Compound	Symmetry	Functional	Remark	Result
Cs2NaLuBi2	Ibam	r²SCAN+rVV10 shifted to the HSE06 gap	-	computed onset above band gap 0.72 eV; onset of direct absorption at 10 per μm 2.22 eV; efficiency of an ideal solar cell 0.5 μm thick by direct absorption 15.3 %
Cu$_{2}$O$_{3}$H$_{3}$Cl	No. 12	r2SCAN meta-GGA	-	nearest neighbours (O–H) 0.98 Å; nearest neighbours (Cu–O) 1.95 Å; nearest neighbours (H–Cl) 2.09 Å
CaLa$_{6}$Mg$_{5}$ intermetallic	No. 65	r2SCAN meta-GGA	-	interband ε2 (0.5 eV) 57; interband ε2 (0.75 eV) 38; interband ε2 (1 eV) 37; interband ε2 (1.25 eV) 35; interband ε2 (1.5 eV) 30; interband ε2 (2 eV) 16
La$_{5}$In$_{2}$Ga intermetallic	No. 55	r2SCAN meta-GGA	-	elastic constant (C11) 56.4 GPa; elastic constant (C12) 19.6 GPa; elastic constant (C13) 36.9 GPa; elastic constant (C22) 77.7 GPa; elastic constant (C23) 30.7 GPa; elastic constant (C33) 89.6 GPa
LaMgRu intermetallic	No. 12	r2SCAN meta-GGA	-	absorption of a small sphere in water (400 to 700 nm) 15 μm²/μm³; absorption of a small sphere in water (700 to 1350 nm) 4.5 μm²/μm³
rubidium praseodymium actinium oxide (Rb$_{4}$PrAc$_{3}$O$_{8}$)	No. 166	HSE06 hybrid DFT	4f levels left out	computed band gap 4.3 eV
Zn$_{2}$InGa$_{2}$ intermetallic	No. 139	r2SCAN meta-GGA	-	formation energy 0.1 eV per atom
TiMnNiAl intermetallic	No. 216	r2SCAN meta-GGA	-	permittivity at 633 nm (ε1) -2.8; permittivity at 633 nm (ε2) 26
SrRhSn intermetallic	No. 12	r2SCAN meta-GGA	-	colour CIELAB (L*) 78; colour CIELAB (a*) 1; colour CIELAB (b*) 9; colour CIELAB (C*) 9
CoLaPN	No. 129	r2SCAN meta-GGA	-	unscreened plasma energy of free electrons 3.55 eV; least unscreened plasma energy over polarisations 2.94 eV; lowest plasmon 15.51 eV; sunlight absorbed by an opaque piece 64 %; daylight through a 10 nm film 51 %; width of hyperbolic range 0.00 eV
cesium strontium bismuth arsenide (Cs$_{2}$Sr$_{2}$BiAs)	No. 99	r²SCAN+rVV10	-	electron mass (in the ab plane) 0.21 m_e; electron mass (along c) 0.26 m_e
HfRhCuIn	F-43m	r2SCAN meta-GGA	-	permittivity at 633 nm (ε1) 0.86; permittivity at 633 nm (ε2) 9.9
cesium ruthenium oxide (Cs$_{2}$RuO$_{3}$)	No. 190	r²SCAN+rVV10	-	Neel temperature 3.5 K; mean field temperature 4.4 K; Curie Weiss temperature -5.4 K; magnon bandwidth 1.3 meV
ZrAgAuZn intermetallic	No. 216	r2SCAN meta-GGA	-	states at the Fermi level 0.39 per eV per atom
potassium silver indium fluoride (KAg$_{2}$InF$_{6}$)	No. 14	r2SCAN meta-GGA	-	formation energy -2.2 eV per atom
lanthanum platinum copper germanide (La$_{2}$Pt$_{3}$CuGe$_{4}$)	No. 115	r2SCAN meta-GGA	-	formation energy -0.9 eV per atom
Sc$_{4}$BiTe$_{2}$Se	No. 10	r2SCAN meta-GGA	-	resistivity times mean free path along worst axis 30.7 ×10⁻¹⁶ Ω m²
Zn2HfF8	C2/m	r2SCAN meta-GGA	-	computed least direct gap 5.78 eV; computed band gap with spin-orbit coupling 5.47 eV
C$_{26}$H$_{20}$B$_{2}$F$_{8}$N$_{8}$Pd	No. 2	r²SCAN+rVV10	-	mean Bader basin volume (Pd) 18.9 Å³; mean Bader basin volume (B) 1.0 Å³; mean Bader basin volume (C) 10.5 Å³; mean Bader basin volume (N) 11.2 Å³; mean Bader basin volume (H) 5.7 Å³; mean Bader basin volume (F) 15.6 Å³
yttrium cobalt oxide (Y$_{2}$CoO$_{5}$)	No. 62	r²SCAN+U	-	electrons per atom (filled shells, Y 4d) 1.1; band centre from the Fermi level (filled shells, Y 4d) -2.69 eV; electrons per atom (filled shells, Co 3d) 6.8; band centre from the Fermi level (filled shells, Co 3d) -4.53 eV; electrons per atom (filled shells, O 2p) 4.9; band centre from the Fermi level (filled shells, O 2p) -2.26 eV
rhodium zinc germanide (RhZnGe)	No. 129	r2SCAN meta-GGA	-	mean Bader basin volume (Rh) 17.3 Å³; mean Bader basin volume (Zn) 12.6 Å³; mean Bader basin volume (Ge) 14.5 Å³
VPd$_{3}$Au$_{2}$ intermetallic	No. 65	r2SCAN meta-GGA	-	states at the Fermi level per eV per atom of its element (V 3d) 1.31; states at the Fermi level per eV per atom of its element (Pd 4d) 0.31; states at the Fermi level per eV per atom of its element (Au 5d) 0.13
plutonium tin carbide (Pu$_{3}$SnC)	No. 221	r2SCAN meta-GGA	-	permittivity at 633 nm (ε1) 11; permittivity at 633 nm (ε2) 19
Ba$_{2}$SiSe$_{2}$S$_{2}$	No. 11	r²SCAN+rVV10	-	hole mass (along b) 0.65 m_e; hole mass (at 2° from [101]) 2.4 m_e; hole mass (at 18° from [10−1]) 15 m_e
Ac2Ti2O5S2	I4/mmm	HSE06 hybrid DFT	-	computed band gap 2.0 eV
Ag$_{2}$KIBr$_{8}$	No. 2	r²SCAN+rVV10	-	electrons per atom (filled shells, K 3p) 6.0; band centre from the valence band top (filled shells, K 3p) -12.45 eV; electrons per atom (filled shells, Ag 4d) 9.7; band centre from the valence band top (filled shells, Ag 4d) -3.33 eV; electrons per atom (filled shells, I 5p) 4.2; electrons per atom (filled shells, Br 4p) 5.4
K$_{2}$(HCO$_{3}$)F·H$_{2}$O	No. 11	r2SCAN meta-GGA	-	gap slope with pressure 156 meV/GPa; computed gap slope with log volume -4.29 eV; computed least direct gap slope with log volume -4.29 eV; hydrostatic bulk modulus 27.5 GPa
yttrium palladium sulfide (Y$_{4}$PdS$_{2}$)	No. 63	r2SCAN meta-GGA	-	plasma frequency 2.50 eV; rms Fermi velocity 3.43 ×10⁵ m/s; resistivity times mean free path 28.7 ×10⁻¹⁶ Ω m²; lowest plasma frequency 1.52 eV; highest plasma frequency 3.45 eV; resistivity times mean free path along best axis 15.9 ×10⁻¹⁶ Ω m²
Y3ScZn	Cmcm	r2SCAN meta-GGA	-	elastic constant (C11) 84.8 GPa; elastic constant (C12) 45.0 GPa; elastic constant (C13) 26.1 GPa; elastic constant (C22) 89.4 GPa; elastic constant (C23) 19.0 GPa; elastic constant (C33) 93.1 GPa
bismuth scandium sulfide (BiScS$_{2}$)	No. 15	r²SCAN+rVV10	-	permittivity at 633 nm (ε1) 11; permittivity at 633 nm (ε2) 7.4
Y$_{4}$SiSb$_{2}$	No. 122	r²SCAN+rVV10	-	electrons per atom (filled shells, Sb 5p) 3.8; band centre from the Fermi level (filled shells, Sb 5p) -3.08 eV
potassium zinc tungsten oxide (K$_{4}$ZnW$_{3}$O$_{12}$)	No. 2	r2SCAN meta-GGA	-	hole mass (at 8° from a) 18 m_e; hole mass (at 8° from the normal to the ab plane) 44 m_e